First-principles data

compound & space group & system & method & remark & work function Φ [eV] \\
\hline
TiIr$_{3}$ (10$\bar{1}$0) & P6$_{3}$/mmc & 9.5 Å thick film & SG4 & - & 4.3 \\
Mo2SSe2Te & - & Sb substituting for Se (site 2 of 2) in a sheet, 1 in 12 & r2SCAN+D3(BJ)-ATM & doubtful & 4.8 \\
Hf2RuAu6 & C2/m & (100) surface, 12.0 Å film & DFT (PBEsol) & - & 4.5 \\
Sc$_{2}$ZrZn & - & slab cut parallel to the (110) plane, film thickness ~9 Å, plane indexed on the ordered lattice, Al replacing the outermost Sc atoms & r2SCAN meta-GGA & - & 3.7 \\